1. K2ZnI4 (space group P21): r2SCAN+rVV10 mean Bader charge (K) 0.84 e, mean Bader charge (Zn) 0.80 e, mean Bader charge (I) -0.62 e
2. rhombohedral Rb4CeSc3Te8 (space group R-3m): r2SCAN+rVV10 mean Bader charge (Rb) 0.77 e, mean Bader charge (Ce) 1.68 e, mean Bader charge (Sc) 1.73 e, mean Bader charge (Te) -1.24 e
3. monoclinic BaLa3Cr3TiO12 (space group P2/c): r2SCAN+U mean Bader charge (Ba) 1.55 e, mean Bader charge (La) 2.16 e, mean Bader charge (Cr) 1.87 e, mean Bader charge (Ti) 2.35 e, mean Bader charge (O) -1.33 e
4. triclinic SbICl6 (space group P-1): r2SCAN+rVV10 mean Bader charge (Sb) 2.30 e, mean Bader charge (I) 0.46 e, mean Bader charge (Cl) -0.46 e
5. CuPS (space group Pnma): r2SCAN mean Bader charge (Cu) 0.49 e, mean Bader charge (P) 0.26 e, mean Bader charge (S) -0.75 e
6. monoclinic La4Ni2GaGe4 (space group C2/m): r2SCAN mean Bader charge (La) 1.38 e, mean Bader charge (Ni) -0.55 e, mean Bader charge (Ga) -0.78 e, mean Bader charge (Ge) -0.91 e
7. hexagonal BaPd3Cu2 (space group P6/mmm): r2SCAN mean Bader charge (Ba) 1.29 e, mean Bader charge (Pd) -0.46 e, mean Bader charge (Cu) 0.05 e
8. Mg6AgGa3 (space group P21/m): r2SCAN mean Bader charge (Mg) 1.43 e, mean Bader charge (Ag) -2.18 e, mean Bader charge (Ga) -2.13 e
9. Cs2TlMnBr6 (space group Fm-3m): r2SCAN+U+rVV10 mean Bader charge (Cs) 0.87 e, mean Bader charge (Tl) 0.84 e, mean Bader charge (Mn) 1.36 e, mean Bader charge (Br) -0.66 e
10. Pd8Pt2Te (space group C2/m): r2SCAN mean Bader charge (Pd) -0.01 e, mean Bader charge (Pt) -0.19 e, mean Bader charge (Te) 0.45 e
11. tetragonal BaPd2InSb (space group P4/nmm): r2SCAN mean Bader charge (Ba) 1.29 e, mean Bader charge (Pd) -0.71 e, mean Bader charge (In) 0.25 e, mean Bader charge (Sb) -0.12 e
12. cubic Cu7Ga (space group Fm-3m): r2SCAN mean Bader charge (Cu) -0.04 e, mean Bader charge (Ga) 0.26 e